At the G0W0 with the Wannier-Mott model (from r²SCAN) level, Ga2AlP3 (space group No. 119) (remark: with the binding by the Wannier-Mott model) shows a lowest direct exciton energy (G0W0+BSE) of 2.72 eV.
At the G0W0 with the Wannier-Mott model (from r²SCAN) level, Lu2ZnS4 (space group Fd-3m) shows a lowest direct exciton energy (G0W0+BSE) of 2.09 eV.
At the G0W0 with the Bethe-Salpeter equation (from r²SCAN) level, scandium orthoniobate (space group No. 109) shows a lowest direct exciton energy (G0W0+BSE) of 3.90 eV and a theoretical binding energy of the exciton associated with the optical gap of 0.65 eV.